(11-20) CaAuAs surface (space group P-6m2, hexagonal), 15.2 Å film by HSE12s => theoretical band gap 0.0 eV
(001) Ti3Cu2O surface (space group P4132, cubic), 6.6 Å film by BEEF-vdW => theoretical band gap 0.0 eV
HfCoNiIn (space group F-43m), (110) surface, 8.7 Å film by HSEsol => theoretical band gap 0.0 eV
Mn4PSb2As (space group Pm) by HSE12s => theoretical band gap 0.0 eV
(110) NbWMo surface (space group C2/m, monoclinic), 7.8 Å film by hybrid DFT (HSE06) => theoretical band gap 0.0 eV
(110) Ca2AuN surface (space group Cmcm, orthorhombic), 10.3 Å film by r2SCAN+D4 (remark: doubtful: the gap is so narrow that the bands may be crossed or inverted) => theoretical band gap 0.1 eV
(11-20) CoCu2Al3 surface (space group P3m1, trigonal), 8.2 Å film by DFT (LDA) => theoretical band gap 0.0 eV
(0001) Rh2In3 surface (space group P-3m1, trigonal), 21.9 Å film by HSEsol => theoretical band gap 0.0 eV
ordered MgS0.2Se0.8 (space group Imm2, orthorhombic) by evGW0@r2SCAN => theoretical band gap 4.4 eV
Ag2SeO4 (silver selenate) (space group Fddd, orthorhombic), (001)-oriented surface, 9.4 Å film by hybrid DFT (HSE06) => theoretical band gap 2.7 eV
TaRhAl2 (space group P4/mmm), (110) surface, 16.5 Å film by r2SCAN+SOC => theoretical band gap 0.0 eV
BaPbHf2O6 (space group Imm2, orthorhombic) by hybrid DFT (HSE06) => theoretical band gap 4.9 eV